DFT results

Compound  Case  Theory  Remark  Energy of mixing from PbS and GeS as such sheets [meV/atom]
PbGe3S4  2D sheet  SevenNet-l3i5 (machine-learned potential)  doubtful: the cell and its end members may not have kept one structure  21.33
Pb3GeS4  sheet  LDA  doubtful: the cell and its end members may not have kept one structure  28.00